First-principles data

r²SCAN+rVV10 predicts that the band of the Si-O stretch of OH bonded to Si and Sn (one mode per cell) at the reacting site before the step Sn-O-H* + HfCl4 → Sn-O-HfCl3* + HCl (earlier: SnCl4 binds at O-H and loses Cl as HCl, then H2O replaces the grafted group's Cl with OH, releasing HCl (three times)) on SiO₂(101) (α-cristobalite, 4.9 single silanols/nm²) (cell covering 1.6 square nanometres) (remark: not checked against measurements) has an infrared intensity per cell for polarization perpendicular to the surface of 42 km/mol.